formula  space group  case  method  remark  substitution energy [eV]
2H-barium nickelate  -  cadmium replacing nickel, 1-in-6 replacement  GGA-PBEsol  -  3.02
lanthanum zirconate (La2Zr2O7)  Fd-3m, cubic  germanium replacing oxygen (next to 4 La), 1-in-28 replacement  MACE-MPA-0 (machine-learned potential)  -  10.34
ordered Cd0.5Hg0.25Zn0.25Se  Amm2, orthorhombic  indium replacing cadmium, 1-in-8 replacement  optPBE-vdW  doubtful: it includes the strain energy of another functional's geometry  0.49
Rb2CrH5  P4/mmm, tetragonal  nickel replacing chromium, 1-in-4 replacement  rev-vdW-DF2  not the ground state; doubtful: it includes the strain energy of another functional's geometry  -0.48
La4Ti3O12  R-3, rhombohedral  bismuth replacing titanium (site 2 of 2), 1-in-6 replacement  TM  doubtful: it includes the strain energy of another functional's geometry  7.82
CuHg2GaSe4  I-4, tetragonal  zinc replacing gallium, 1-in-5 replacement  r²SCAN  -  0.39
HfMoN  P3m1, trigonal  phosphorus replacing nitrogen, 1-in-9 replacement  r²SCAN  doubtful  1.05
Cu3SbSe4  I-42m, tetragonal  tin replacing copper (site 2 of 2), 1-in-12 replacement  GGA-PBEsol  -  0.60
Y2CuGa  P4/mmm  Hg substituting for Ga, 1 in 8  AM05  doubtful: it includes the strain energy of another functional's geometry  -0.37
Ti4AuC2As  P-6m2, hexagonal  copper replacing gold, 1-in-4 replacement  r²SCAN  -  1.08
Zr4GaSb  P4/mcc, tetragonal  mercury replacing gallium, 1-in-4 replacement  r2SCAN-L  doubtful: it includes the strain energy of another functional's geometry  1.67
Ti6ZnBi  P-6m2  Sb substituting for Bi, 1 in 6  N12  doubtful: it includes the strain energy of another functional's geometry  -1.38
CsCl-type IrAl  -  lithium replacing aluminum, 1-in-16 replacement  vdW-DF3-opt1  -  -0.01
zinc-blende BeSe  F-43m  Ge substituting for Se, 1 in 27  r²SCAN  doubtful  4.82
Y3Ir2Ga9  C2/m, monoclinic  indium replacing gallium (8-fold site), 1-in-18 replacement  r²SCAN  -  0.48
InAl3As3Sb  Pm  Sn substituting for Al (next to 4 As), 1 in 12  HSE  doubtful: it includes the strain energy of another functional's geometry  1.96